Simulation summary

Q: What does DFT-r2SCAN give for Dy3Ni6Si2 (space group Im-3m)?
A: The absorption of a small sphere in water (400 to 700 nm) is 18 μm²/μm³ and the absorption of a small sphere in water (700 to 1350 nm) is 3.5 μm²/μm³.

Q: What does DFT-r2SCAN give for ordered Hf₀.₅Ti₀.₅Fe₂ (space group F4̄3m, #216)?
A: The absorption of a small sphere in water (400 to 700 nm) is 13 μm²/μm³ and the absorption of a small sphere in water (700 to 1350 nm) is 3.4 μm²/μm³.

Q: What does DFT-r2SCAN give for Na₂Pd₃In (space group R3̄m, #166)?
A: The absorption of a small sphere in water (400 to 700 nm) is 24 μm²/μm³ and the absorption of a small sphere in water (700 to 1350 nm) is 6.2 μm²/μm³.

Task: estimate the DFT-r2SCAN result for Zr₂VMn₃ (space group P6₃/mmc, #194).
Answer: absorption of a small sphere in water (400 to 700 nm) 13 μm²/μm³ and absorption of a small sphere in water (700 to 1350 nm) 4.7 μm²/μm³

Task: estimate the DFT-r2SCAN result for rock-salt HgSe.
Answer: absorption of a small sphere in water (400 to 700 nm) 7.0 μm²/μm³ and absorption of a small sphere in water (700 to 1350 nm) 12 μm²/μm³

Q: What does DFT-r2SCAN give for Y₁₀Si₃Sb₃ (space group P6̄2m, #189)?
A: The absorption of a small sphere in water (400 to 700 nm) is 15 μm²/μm³ and the absorption of a small sphere in water (700 to 1350 nm) is 6.3 μm²/μm³.

Q: What does r2SCAN+rVV10 give for Sr₃Zn₂Sb₄ (space group C2/m, #12)?
A: The absorption of a small sphere in water (400 to 700 nm) is 6.9 μm²/μm³ and the absorption of a small sphere in water (700 to 1350 nm) is 1.5 μm²/μm³.

Q: What does DFT-r2SCAN give for Ba₂Ca₆Ir (space group Fm3̄m, #225)?
A: The absorption of a small sphere in water (400 to 700 nm) is 43 μm²/μm³ and the absorption of a small sphere in water (700 to 1350 nm) is 11 μm²/μm³.